First-principles data

Task: estimate the r2SCAN+rVV10, against HSE06's band edges result for an O-on-F substitution in PdP4F12 in I-43m.
Answer: defect's classical barrier to capture 2.17 eV and peak energy of the acceptor's emission 2.80 eV